Computed values

Q: What does r2SCAN give for Ca8AgAl2 [Immm]?
A: The modulus of rigidity is 17.1 GPa, the elastic modulus (E) is 42.0 GPa, the Poisson ratio is 0.23, the mass density is 2.29 g/cc, the bulk modulus B is 25.6 GPa and the universal anisotropy index A^U is 0.42.

Q: What does r2SCAN give for La2Pd2GeAs [P-6m2]?
A: The elastic stiffness constant C11 is 161 GPa, the elastic stiffness constant C12 is 103 GPa, the elastic stiffness constant C13 is 61.5 GPa, the elastic stiffness constant C33 is 113 GPa and the elastic stiffness constant C44 is 34.9 GPa.

Task: estimate the r2SCAN+rVV10 shifted to the HSE06 gap result for RbSc₂Br₆ [C2/m].
Answer: photon energy hν at the 10 per micron onset of direct absorption 1.83 eV and limiting efficiency of a 0.5-micrometre-thick solar cell based on the direct absorption spectrum 19.6 %

Task: estimate the r2SCAN shifted to the HSE06 gap result for RbZn₂(HPO₄)(PO₄) [P1̄].
Answer: photon energy hν at the 1 per micron onset of direct absorption 6.80 eV, calculated onset–gap separation (E_onset − E_gap) 0.84 eV, photon energy hν at the 10 per micron onset of direct absorption 7.49 eV, α_dir(589 nm) 0.00 per μm and limiting efficiency of a 0.5-micrometre-thick solar cell based on the direct absorption spectrum 0.0 %